crystal	system	method	remark	transition level above valence band of monoclinic HfO2 (0/-1) [eV]
an O vacancy near the interface of monoclinic HfO2(001) on amorphous SiO2	0.2 Å into the monoclinic HfO2 from interface 1	TASK	one site in one model; the same calculation in HSE06 missed its lab check	4.92